{"compound": "MgMnSe₂", "space_group": "#115", "method": "DFT (PBE)", "remark": "doubtful", "hole eff. mass (directional harmonic avg.) [m0]": 1.364}
{"compound": "Ag₂SiF₆", "space_group": "#225", "method": "PBEsol+D3", "remark": "doubtful", "hole eff. mass (directional harmonic avg.) [m0]": 3.284}